Simulation summary

Formula & Space group & Case & Functional & Remark & Result & measured \\
\hline
Yb$_{2}$CdPb & #225 & - & r²SCAN & - & density of states at the Fermi energy including spin-orbit interaction 0.86 per eV per atom & - \\
Sc$_{7}$Hf$_{2}$ & #162 & - & r²SCAN & - & partial DOS of Sc 3d states at E$_{F}$ per eV and Sc atom 0.90; partial DOS of Hf 5d states at E$_{F}$ per eV and Hf atom 0.75 & - \\
ZrTi$_{2}$N$_{4}$ & #63 & - & r2SCAN with spin–orbit coupling & The undoped crystal's own electrons and holes change the coefficient by 10 μV/K or more up to 10²¹ per cm³ at 300 K, up to 10²¹ at 600 K and up to 10²¹ at 900 K, and the second set's often at heavier doping and lower temperature too. Those values hang on the overlap, and on giving electrons and holes the same relaxation time. r2SCAN can close a real gap. HSE06 gives these bands no gap & intrinsic thermopower at 600 K 4 uV/K; intrinsic thermopower at 900 K 5 uV/K & - \\
Ca$_{2}$AuZn$_{4}$Si$_{3}$ & #115 & - & r²SCAN & - & main component V$_{zz}$ of the EFG tensor at Au -14.5 ×10²¹ V/m²; Au quadrupolar asymmetry parameter η$_{Q}$ 0.00 & - \\
BaAl$_{2}$Si$_{2}$ & #62 & - & r2SCAN with spin–orbit coupling & The undoped crystal's own electrons and holes change the coefficient by 10 μV/K or more up to 10²⁰ per cm³ at 300 K, up to 10²⁰ at 600 K and up to 10²¹ at 900 K, and the second set's often at heavier doping and lower temperature too. Those values, of which some even have their sign reversed, hang on the overlap, and on giving electrons and holes the same relaxation time. r2SCAN can close a real gap. HSE06 gives these bands no gap & undoped Seebeck coefficient at 300 K in the density-of-states scattering model -9 uV/K & - \\
Ba$_{7}$Ag$_{2}$Au$_{2}$ & #44 & 197Au Mössbauer spectroscopy & r²SCAN & - & gold quadrupole splitting Δ -1.21 mm/s; main component V$_{zz}$ of the EFG tensor at Au -10.6 ×10²¹ V/m²; Au quadrupolar asymmetry parameter η$_{Q}$ 0.69 & - \\
CsHgHfTe$_{3}$ & #2 & - & r2SCAN+rVV10 & - & absolute value of eQV_zz/h at the mercury nucleus 212 MHz; highest nuclear quadrupole resonance frequency of mercury 109 MHz; Hf quadrupolar asymmetry parameter η$_{Q}$ 0.07 & - \\
CaIr2Al10 & Cmcm & - & r²SCAN & - & absolute value of eQV_zz/h at the iridium nucleus 104 MHz; highest nuclear quadrupole resonance frequency of iridium 52.9 MHz & - \\
Li$_{4}$UO$_{5}$ & #87 & tantalum substitutional on uranium, growth conditions most conducive to defect formation & r2SCAN with HSE06 band edges & - & defect formation energy ΔH$_{D}$,q (q = 0, E$_{F}$ = E$_{V}$) 1.39 eV; defect formation energy ΔH$_{D}$,q (q = -1, E$_{F}$ = E$_{V}$) 2.53 eV & - \\
LuCuO$_{2}$ & #194 & conduction electrons & r2SCAN with spin–orbit coupling & - & peak τ-scaled power factor σS²/τ at 600 K 27 ×10¹⁰ W/(m K² s) & - \\
Cu2MnO4 & I41/amd & - & r2SCAN with spin–orbit coupling & - & μ$_{orb}$ of Mn (spins ∥ c) -0.006 μB; μ$_{orb}$ of O (spins ∥ c) -0.002 μB; m$_{orb}$(Mn) for M ∥ a -0.012 μB; m$_{orb}$(O) for M ∥ a -0.002 μB & - \\
Pd6AuSb & P4/mmm & 197Au Mössbauer spectrum & r²SCAN & - & gold quadrupole splitting Δ -0.08 mm/s; main component V$_{zz}$ of the EFG tensor at Au -0.77 ×10²¹ V/m²; Au quadrupolar asymmetry parameter η$_{Q}$ 0.00 & - \\
NbB (001) on a BaAu$_{2}$P$_{4}$ (001) substrate & - & - & r2SCAN+rVV10 with HSE06 band edges & this method failed a lab check: a barrier's change between two metals on one substrate & Φ$_{Bn}$ 0.44 eV; Φ$_{Bp}$ 0.31 eV & - \\
orthorhombic Bi$_{2}$SiO$_{5}$ & #36 & samarium substitutional on bismuth, growth conditions most conducive to defect formation & r2SCAN with HSE06 band edges & further charges may be stable & defect formation energy with E$_{F}$ halfway between the VBM and CBM 0.35 eV & - \\
K6Co3Cl14 & P1 & - & HSE & - & theoretical direct gap E$_{g}$^dir 1.73 eV & - \\
Ir$_{2}$Sn$_{3}$ & #194 & - & r²SCAN & - & main component V$_{zz}$ of the EFG tensor at Ir -21.8 ×10²¹ V/m²; Ir quadrupolar asymmetry parameter η$_{Q}$ 0.00; absolute value of eQV_zz/h at the iridium nucleus 430 MHz; highest nuclear quadrupole resonance frequency of iridium 215 MHz & - \\
La2CoPd & Amm2 & - & r²SCAN & - & Néel temperature 325 K; θ$_{CW}$ 122 K; bandwidth of the spin-wave dispersion 237 meV; spin-wave velocity along the fastest direction 83 km/s; minimum spin-wave velocity 25 km/s & - \\
Cu$_{2}$ZnSnSe$_{3}$S & #1 & - & GW (G₀W₀@HSE06) & - & theoretical band gap 1.17 eV & Cu2ZnSn(S0.25Se0.75)4 (alloy, kesterite, I-4): optical gap = 1.1 eV (film, solar cell absorber, S/(S+Se) ratio by EDS, external quantum efficiency) \\
Ca3TeSe2 & P-3m1 & - & HSE06 with spin–orbit coupling & - & electrical conductivity per relaxation time σ/τ of the undoped material at 900 K 2.3e-05 ×10¹⁸ per Ω m s & - \\
GeRuS & #31 & - & r2SCAN with spin–orbit coupling & The undoped crystal's own electrons and holes change the coefficient by 10 μV/K or more up to 10¹⁸ per cm³ at 600 K and up to 10¹⁹ at 900 K, and the second set's often at heavier doping and lower temperature too. Those values, of which some even have their sign reversed, hang on the gap, and on giving electrons and holes the same relaxation time. r2SCAN usually makes a gap too narrow & Seebeck coefficient S$_{c}$ of the undoped material at 300 K 322 uV/K; Seebeck coefficient S$_{c}$ of the undoped material at 900 K -3 uV/K & - \\
Fe$_{3}$Zn & #10 & - & r2SCAN with spin–orbit coupling & - & magnetocrystalline anisotropy energy per unit volume 0.098 MJ/m³; anisotropy energy E$_{ani}$ 0.0099 meV per magnetic atom; anisotropy field 0.13 T; theoretical (BH)_max 182 kJ/m³ & - \\
Ti$_{8}$IrSi$_{2}$ & #12 & 193Ir Mössbauer spectroscopy & r²SCAN & - & iridium quadrupole splitting Δ 2.57 mm/s; main component V$_{zz}$ of the EFG tensor at Ir 15.2 ×10²¹ V/m²; Ir quadrupolar asymmetry parameter η$_{Q}$ 0.77 & - \\
MgGeAs$_{2}$ (101) with an AgAlSe$_{2}$ (101) overlayer, lattice match 2 & - & - & HSE & this method missed its lab check & CBO (AgAlSe$_{2}$ relative to MgGeAs$_{2}$) -0.01 eV & - \\
AgCd$_{2}$GaSe$_{2}$S$_{2}$ & #8 & - & r2SCAN+rVV10 and r2SCAN & - & effective mass of the hole polaron 0.51 mₑ & - \\
Pt5SiBi & P4/mmm & - & r²SCAN & - & main component V$_{zz}$ of the EFG tensor at Si 0.29 ×10²¹ V/m² & - \\
Na3NpF8 & I4/mmm & - & r²SCAN & - & magnetization M 0.17 μB per atom & - \\
CuIn$_{3}$P$_{2}$Te$_{2}$ & #115 & - & HSE06 with spin–orbit coupling & - & intrinsic thermopower at 300 K -683 uV/K & - \\
C15 Laves phase CeMg2 & Fd-3m & - & r²SCAN & - & hull distance 20 meV/atom & - \\
CaNi$_{3}$ & #166 & - & r2SCAN with spin–orbit coupling & - & magnetocrystalline anisotropy energy per unit volume 0.24 MJ/m³; anisotropy energy E$_{ani}$ 0.028 meV per magnetic atom; anisotropy field 2.9 T; dimensionless magnetic hardness (κ) 2.61; theoretical (BH)_max 9 kJ/m³ & - \\
Ca$_{6}$Au$_{2}$S & #14 & - & r²SCAN & - & main component V$_{zz}$ of the EFG tensor at Au 11.2 ×10²¹ V/m²; Au quadrupolar asymmetry parameter η$_{Q}$ 0.91; absolute value of eQV_zz/h at the gold nucleus 148 MHz; highest nuclear quadrupole resonance frequency of gold 83.6 MHz & - \\
Hg$_{2}$TaF$_{6}$ & #65 & - & r2SCAN+rVV10 & - & main component V$_{zz}$ of the EFG tensor at Hg -24.0 ×10²¹ V/m²; Hg quadrupolar asymmetry parameter η$_{Q}$ 0.00; absolute value of eQV_zz/h at the mercury nucleus 225 MHz; highest nuclear quadrupole resonance frequency of mercury 112 MHz; Ta quadrupolar asymmetry parameter η$_{Q}$ 0.01 & - \\
Co$_{4}$IrS$_{8}$ & #12 & 193Ir Mössbauer spectroscopy & r²SCAN & - & iridium quadrupole splitting Δ 1.12 mm/s; main component V$_{zz}$ of the EFG tensor at Ir 7.08 ×10²¹ V/m²; Ir quadrupolar asymmetry parameter η$_{Q}$ 0.42 & - \\